formula	symmetry	theory	V/N [Å³ per atom]
cubic Sn2Zn	Fm-3m, no. 225	AM05	24.8